First-principles data

Cl3HfN3Ti2 (Pmmn) by r2SCAN+rVV10 → shear modulus 35 GPa, Young's modulus 85 GPa
AgAuS (Cc) by r2SCAN+rVV10 → magnetic moment 0.00 μB per atom
B4BaOs4 (P42/n) by DFT-PBE → formation energy -0.15 eV per atom
LiO4V2 (Fd-3m) by r2SCAN+U (remark: the magnetic order is undecided) → largest atomic moment 1.38 μB, lead of parallel spins over the best other order 3.6 meV per magnetic atom